We ran r2SCAN on monoclinic ZnCu₂SiSe₂S₂ in C2, No. 5 and found that its electron effective mass me* along the b direction is 0.19 mₑ, its effective mass of electrons at an angle of 6° to the crystallographic c axis is 0.19 mₑ and its electron effective mass m* along a direction tilted 6° from the reciprocal axis a* is 0.23 mₑ.
We ran r2SCAN+rVV10 on monoclinic RuK₂Br₄Cl₂ in C2/m, No. 12 and found that its electron effective mass m* along a direction tilted 7° from the reciprocal axis a* is 4.9 mₑ, its effective mass of electrons at an angle of 7° to the crystallographic c axis is 14 mₑ and its electron effective mass me* along the b direction is 16 mₑ.
When rhombohedral NpTh₃N₆ in R3̄, No. 148 is calculated with r2SCAN, the electron mass m* in the basal (ab) plane is 6.8 mₑ and the me* along c is 6.2 mₑ.
We ran r2SCAN on M'-type thulium tantalate and found that its effective mass of electrons at an angle of 35° to the crystallographic c axis is 1.4 mₑ, its electron effective mass m* along a direction tilted 35° from the reciprocal axis a* is 2.7 mₑ and its electron effective mass me* along the b direction is 3.1 mₑ.
We ran r2SCAN on K2Sn(AsO4)2 in P-3 and found that its electron mass m* in the basal (ab) plane is 0.49 mₑ and its me* along c is 0.67 mₑ.
When rhombohedral VMg₂Lu₃S₈ in R3̄m, No. 166 is calculated with r2SCAN, the electron mass m* in the basal (ab) plane is 3.9 mₑ and the me* along c is 2.0 mₑ.
We ran r2SCAN+rVV10 on C12H17Cl2NO4 in P-1 and found that its electron effective mass me* along the b direction is 2.4 mₑ and its electron effective mass in a direction tilted 14 degrees from the a axis is 26 mₑ.
When hexagonal Cs₂Mo₃O₁₂Te in P6₃, No. 173 is calculated with r2SCAN, the electron mass m* in the basal (ab) plane is 2.3 mₑ.
We ran r2SCAN+rVV10 on Ba2UAs3 in C2/m and found that its electron effective mass at 8° from the normal to the ab plane is 3.0 mₑ, its electron effective mass me* along the b direction is 4.1 mₑ and its electron effective mass in a direction tilted 8 degrees from the a axis is 4.7 mₑ.
When Rb2NdBiS4 in P2/m is calculated with r2SCAN+rVV10, the electron effective mass me* along the b direction is 0.21 mₑ, the electron effective mass m* along a direction tilted 8° from the reciprocal axis a* is 0.76 mₑ and the effective mass of electrons at an angle of 8° to the crystallographic c axis is 2.0 mₑ.
When Rb2ZnNp2S6 in C2/m is calculated with r2SCAN+rVV10, the electron effective mass me* along the b direction is 4.0 mₑ and the effective mass of electrons along the crystallographic a axis is 12 mₑ.
We ran r2SCAN on monoclinic La₃B₂N₅ in P2₁/c, No. 14 and found that its me* along c is 0.69 mₑ, its electron effective mass me* along the b direction is 1.1 mₑ and its effective mass of electrons along the crystallographic a axis is 2.9 mₑ.